DFT results

formula & functional & result \\
\hline
Cu$_{2}$SnS$_{3}$(010) (Cc)/LaAlO$_{3}$(10-14) (R-3c) & r2SCAN+rVV10 & W$_{sep}$ 1.35 J/m²; shortest interatomic distance across the interface 2.13 Å; interfacial dipole 1.14 eV \\
As$_{2}$Te$_{3}$(001) (C2/m)/Ag$_{2}$BaS$_{2}$(0001) (P-3m1) & r2SCAN+rVV10 & W$_{sep}$ 0.534 J/m²; shortest interatomic distance across the interface 2.65 Å; interfacial dipole -0.223 eV \\
ThNi$_{2}$(10-10) (P6/mmm)/TiC(100) (Fm-3m) & r2SCAN+rVV10 & W$_{sep}$ 3.41 J/m²; shortest interatomic distance across the interface 1.84 Å; work function difference (ThNi$_{2}$ minus TiC) 0.117 eV \\
Cr$_{2}$AlC(0001) (P6$_{3}$/mmc)/Mg(0001) (P6$_{3}$/mmc) & r2SCAN+rVV10 & W$_{sep}$ 2.83 J/m²; shortest interatomic distance across the interface 2.60 Å; work function difference (Cr$_{2}$AlC minus Mg) 0.859 eV \\